Computed values

Calculations on N on the O site (next to 1 Ru) in BiRu$_2$Ba$_3$O$_9$ (P-3m1) (1 in 18) with PBEsol yield a substitution energy of 3.5 eV.

Calculations on In on the Al site (site 3 of 4) in Al$_7$Ti$_3$ (P-1) (1 in 21) with HSE06 yield a substitution energy of 0.8 eV.

With MACE-MPA-0 (machine-learned potential), we obtain for Ni on the W site in hP12-tungsten diboride (1 in 16) a substitution energy of 1.0 eV.

Calculations on Se on the N site (next to 2 Nb and 4 Zr) in Nb$_2$TiZr$_2$N$_5$ (I4mm) (1 in 25) with GAM (remark: doubtful: it includes the strain energy of another functional's geometry) yield a substitution energy of 4.2 eV.

With vdW-DF3-opt2, we obtain for As substituting for Se (site 2 of 3) in TiMoSe3Te (P3m1) (1 in 12) a substitution energy of 1.3 eV.

With HSE06, we obtain for In on the Si site in PdTiSi (Pnma) (1 in 8) (remark: doubtful: it includes the strain energy of another functional's geometry) a substitution energy of 2.4 eV.

Calculations on B on the C site in cadmium cyanamide (R-3m) (1 in 16) with r2SCAN+D3(BJ)-ATM yield a substitution energy of 0.4 eV.

Calculations on Mg on the Na site (next to 3 As, 1 Li and 2 Na) in LiNa$_3$Cs$_2$As$_2$ (Pm) (1 in 12) with HSE06 yield a substitution energy of 0.3 eV.

Calculations on Si on the P site in thallium(I) phosphate (P6$_3$) (1 in 4) with HSE06 (remark: doubtful: it includes the strain energy of another functional's geometry) yield a substitution energy of 1.8 eV.

Calculations on Ir on the Pt site in L10 PtNi (P4/mmm) (1 in 16) with MACE-MPA-0 (machine-learned potential) yield a substitution energy of 0.3 eV.

With optB88-vdW, we obtain for Hf on the Ti site in V$_5$Ti (C2/m) (1 in 4) (remark: doubtful: it includes the strain energy of another functional's geometry) a substitution energy of 0.4 eV.

Calculations on Ga on the Zn site (site 5 of 7) in ordered Cd$_{0.125}$Zn$_{0.875}$Te (P3m1) (1 in 21) with r2SCAN yield a substitution energy of 1.3 eV.

Calculations on Pb on the Ge site (site 2 of 2) in AuSr$_2$Ge$_3$ (Fmmm) (1 in 12) with r2SCAN yield a substitution energy of 0.7 eV.

With r2SCAN, we obtain for As on the Se site (site 2 of 7) in GeGa$_4$Se$_7$ (Pc) (1 in 28) a substitution energy of 1.7 eV.

Calculations on S on the Cl site in dicesium hexachloroplutonate (P-3m1) (1 in 18) with r2SCAN (remark: doubtful: the cells may be in different spin or electronic states, so their differences needn't come from the stated change) yield a substitution energy of 2.1 eV.

Calculations on Mn substituting for Li (6-fold site) in Cs2Li3At5 (C2/m) (1 in 9) with r2SCAN yield a substitution energy of 2.9 eV.

Calculations on Ta on the Zn site in hexagonal zinc sulfide (1 in 18) with HSE06 (remark: doubtful: it includes the strain energy of another functional's geometry) yield a substitution energy of 3.6 eV.

With PBEsol, we obtain for Pb on the Si site in Sc$_3$SiC (Pm-3m) (1 in 8) a substitution energy of -0.1 eV.

Calculations on Hg on the In site (10-fold site) in In$_9$Rh$_2$Ba (P6/mmm) (1 in 18) with PBEsol yield a substitution energy of 0.0 eV.

With LDA, we obtain for Pb substituting for Pd in Pd3In (Pm-3m) (1 in 24) a substitution energy of -0.2 eV.

Calculations on Sc on the Ca site in Zn$_4$AgCa (F-43m) (1 in 4) with PET-OMat-S (machine-learned potential) yield a substitution energy of 0.0 eV.

Calculations on Ba on the Rb site in MgRb$_2$CsBr$_5$ (Immm) (1 in 8) with LDA (remark: doubtful: it includes the strain energy of another functional's geometry) yield a substitution energy of 0.4 eV.

With HSE06, we obtain for Bi on the Si site in Ca$_2$GeSiN$_4$ (I-4) (1 in 4) (remark: doubtful: it includes the strain energy of another functional's geometry) a substitution energy of 7.2 eV.

With PBEsol, we obtain for Zr on the La site in LaO$_2$ (Immm) (1 in 10) a substitution energy of 1.0 eV.

With r2SCAN, we obtain for Pd on the As site in Cu$_3$AsS$_4$ (P-43m) (1 in 4) a substitution energy of 0.1 eV.

Calculations on Sb on the Se site (site 1 of 2) in InScSe$_2$ (R3m) (1 in 26) with optB88-vdW (remark: doubtful: it includes the strain energy of another functional's geometry) yield a substitution energy of 2.4 eV.

With r2SCAN, we obtain for Ni on the Pt site in PtY$_2$Si$_3$ (P6/mmm) (1 in 4) a substitution energy of 1.2 eV.

With PET-MAD-S 1.6 (machine-learned potential), we obtain for Ir on the Rh site in Rh$_2$Mg (Fd-3m) (1 in 16) a substitution energy of 0.0 eV.

With LDA, we obtain for Ge on the Al site in B20 AlPd (1 in 16) (remark: doubtful: it includes the strain energy of another functional's geometry) a substitution energy of 0.8 eV.

With r2SCAN, we obtain for Se on the Br site in KHBr$_2$ (I4/mcm) (1 in 16) a substitution energy of 2.3 eV.

With LDA, we obtain for Ag on the Cu site in stannite CZTSe (1 in 8) (remark: doubtful: it includes the strain energy of another functional's geometry) a substitution energy of 0.3 eV.

With r2SCAN+SOC, we obtain for Al substituting for Ge (next to 2 Ge and 2 Sn) in Sn5Ge5Si2 (Pm) (1 in 10) (remark: doubtful: it includes the strain energy of another functional's geometry) a substitution energy of 0.1 eV.